DFT results

HSE06 predicts that interstitial O in amorphous InGaZnO4 (at a site where it rests at charge 0 as a peroxide ion, with O bonded to Ga at 2.04 Å, Zn at 2.16 Å, In at 2.27 Å, and O bonded to Ga at 2.06 Å, Ga at 2.15 Å, In at 2.42 Å) (remark: a learned potential made the glass; not checked against measurements, and a related check on crystals missed; the RPA puts such levels lower in energy; one site in one model) has an E_CBM - E(0/-2) of 0.80 eV.